Calculated properties

At the r2SCAN with spin-orbit coupling level, rhombohedral bismuth ferrite shows a weak ferromagnetic moment per magnetic atom of 0.041 μB and a canting angle of 0.50 degrees.